Calculated properties

Q: What does TASK give for amorphous In2O3 (in cells of 150 atoms) (remark: a learned potential made the glass; not checked against measurements)?
A: The mean electron effective mass is 0.226 m_e.